Calculated properties

compound, symmetry, method, result
Nb4Ru, P-1, r2SCAN meta-GGA, density of states within about 0.4 eV of the Fermi level 0.743 states/eV per atom
stannite copper manganese tin selenide, -, r2SCAN meta-GGA, density of states within about 0.4 eV of the Fermi level 0.104 states/eV per atom; spin polarisation near the Fermi level 35.48 %; largest spin moment on one atom 4.399 μB